DFT results

When aniline adsorbed on hydroxylated bixbyite In2O3(111), with 3.4 bridging OH per nm² (adsorbed without dissociation, 0.56/nm²) is calculated with r²SCAN+rVV10 (remark: a bond of the surface opens), the deformation energy of the surface is 0.67 eV, the deformation energy of the adsorbate is 0.07 eV, the interaction energy of the deformed adsorbate and surface is -2.40 eV and the nonlocal dispersion term of the adsorption energy is -0.57 eV.

When an O atom (bonded to 2 In and 2 Zn; to 2 In and 1 Zn without the defect; 2.55 Å from the defect) at an O vacancy holding two H (charge 0; as two H on metals; the missing O was bonded to 1 Ga and 3 Zn; nearest metals Zn at 1.7 Å, Zn at 1.9 Å, Zn at 2.5 Å, Ga at 3.1 Å and In at 3.4 Å) in amorphous InGaZnO4 is calculated with HSE06 on r²SCAN geometries (remark: such values missed their lab check; a learned potential made the glass), the quadrupole coupling C_Q of ¹⁷O is -4.05 MHz.